DFT results

Within HSE12, Ti2Si2MoC5 (space group P3m1) (P3m1 ordering, 12% unlike pairs) is found to have a density of states within about 0.4 eV of the Fermi level of 0.168 states/eV per atom.

Within vdW-DF, Pb2Ir3Co3Ca4 (space group R-3m) (under biaxial strain of +3% in the (0001) plane, other dimensions fixed) is found to have a density of states within about 0.4 eV of the Fermi level of 1.019 states/eV per atom, a spin polarisation near the Fermi level of -41.03 % and a largest spin moment on one atom of 1.459 μB.

MoCuSe4 (space group P-1) (P-1 ordering, 67% unlike pairs) was studied in DFT (PBEsol) (remark: doubtful: a label or description may not fit the structure that was computed), where its density of states within about 0.4 eV of the Fermi level equals 0.545 states/eV per atom and its energy relative to the P-1 order with 0% unlike pairs equals 5.370 meV/atom.

Within r2SCAN meta-GGA, IrCoF6 (space group R-3) is found to have a density of states within about 0.4 eV of the Fermi level of 0.562 states/eV per atom, a spin polarisation near the Fermi level of -72.51 % and a largest spin moment on one atom of 2.907 μB.

MnNiZn6 (space group I4/mmm) was studied in r2SCAN+rVV10, where its density of states within about 0.4 eV of the Fermi level equals 0.336 states/eV per atom and its largest spin moment on one atom equals 3.378 μB.

Within DFT (PBEsol), Zn3FeHf4 (space group P4/mmm) (ferromagnetic configuration) is found to have a density of states within about 0.4 eV of the Fermi level of 0.537 states/eV per atom, a spin polarisation near the Fermi level of 13.15 %, a largest spin moment on one atom of 0.848 μB, a shear modulus (Hill average) of 50.66 GPa, a Young's modulus (Hill average) of 135.1 GPa and an elastic constant C11 of 187.4 GPa.

Cu3Cr (space group I4/mmm) (lattice parameters set to CrAu3 values) was studied in r2SCAN meta-GGA, where its density of states within about 0.4 eV of the Fermi level equals 0.363 states/eV per atom, its largest spin moment on one atom equals 4.004 μB and its orbital moment of the most magnetic element equals -0.020 μB.

Within PBEsol+SOC, Ni7FeB4 (space group Cmm2) is found to have a density of states within about 0.4 eV of the Fermi level of 0.712 states/eV per atom, a largest spin moment on one atom of 1.787 μB and a largest orbital moment on one atom, in size of 0.027 μB.

Zr2VTaSe8 (space group P-1) was studied in rVV10, where its density of states within about 0.4 eV of the Fermi level equals 0.455 states/eV per atom, its spin polarisation near the Fermi level equals 50.53 % and its largest spin moment on one atom equals 1.614 μB.

Within revTPSS, Al9NiRu2Mo4 (space group P4mm) (lattice parameters set to Ti4Ru2NiAl9 values) is found to have a density of states within about 0.4 eV of the Fermi level of 0.879 states/eV per atom.

PtCo3N (space group P-4m2) was studied in PBEsol+SOC (remark: not the ground state), where its density of states within about 0.4 eV of the Fermi level equals 1.642 states/eV per atom, its largest spin moment on one atom equals 1.038 μB and its largest orbital moment on one atom, in size equals 0.042 μB.

Pd3Ir3ScY5 (space group Imm2) was studied in DFT-LDA, where its density of states within about 0.4 eV of the Fermi level equals 0.515 states/eV per atom.

InCuAg (space group P-6m2) (at a pressure of 9 GPa) was studied in LAK, where its density of states within about 0.4 eV of the Fermi level equals 0.186 states/eV per atom.

Within r2SCAN+rVV10, Cr5B3 (space group I4/mcm) (+1.12% shear strain between [001] and [100]) is found to have a density of states within about 0.4 eV of the Fermi level of 0.747 states/eV per atom.

C20H16Br4InS8Se8 (space group P-1) (at a pressure of 2 GPa) was studied in rev-vdW-DF2, where its density of states within about 0.4 eV of the Fermi level equals 0.062 states/eV per atom.

Cr4ZrSe8 (space group P-3m1) (+1.5% biaxial strain in the (0001) plane) was studied in DFT (PBEsol), where its density of states within about 0.4 eV of the Fermi level equals 0.416 states/eV per atom, its spin polarisation near the Fermi level equals 55.99 %, its largest spin moment on one atom equals 2.780 μB, its energy relative to the unstrained cell equals 3.094 meV/atom and its mean in-plane stress, positive in tension equals 1.785 GPa.

MgCu2O3 (space group Pmmn) (+4.5% shear strain between [100] and [001]) was studied in DFT (PBEsol), where its density of states within about 0.4 eV of the Fermi level equals 0.359 states/eV per atom, its energy relative to the unstrained cell equals 3.345 meV/atom and its shear stress equals 2.397 GPa.

Within BEEF-vdW, InSbSe4 (space group P-1) is found to have a density of states within about 0.4 eV of the Fermi level of 0.353 states/eV per atom.

Within r2SCAN+D3(BJ), Sc3TeS2 (space group P-3m1) (at 3 GPa) is found to have a density of states within about 0.4 eV of the Fermi level of 0.546 states/eV per atom.

Ag3AuZn (space group Cm) (Cm ordering, 100% unlike pairs) was studied in AM05, where its density of states within about 0.4 eV of the Fermi level equals 0.262 states/eV per atom.

La2Co2ZnCd (space group P-3m1) was studied in HSE06 hybrid DFT (remark: doubtful: a missing or small moment may come from starting with too little spin, or none), where its density of states within about 0.4 eV of the Fermi level equals 0.622 states/eV per atom.

Al4NiPtCu2 (space group Imma) was studied in DFT (PBEsol), where its density of states within about 0.4 eV of the Fermi level equals 0.248 states/eV per atom, its highest zone-centre vibration of the computed cell equals 400.1 cm⁻¹ and its energy relative to the P4/mmm order equals -4.825 meV/atom.

Cu6Ta7 (space group R-3m) was studied in DFT (PBEsol), where its density of states within about 0.4 eV of the Fermi level equals 0.770 states/eV per atom.

Al4Ni3CoMn8 (space group P-43m) (uniaxial strain ε = +1.6% along [110]) was studied in DFT (PBEsol) (remark: doubtful), where its density of states within about 0.4 eV of the Fermi level equals 0.844 states/eV per atom, its spin polarisation near the Fermi level equals -1.02 %, its largest spin moment on one atom equals 2.626 μB, its energy relative to the unstrained cell equals 1.144 meV/atom and its uniaxial stress, positive in tension equals 2.396 GPa.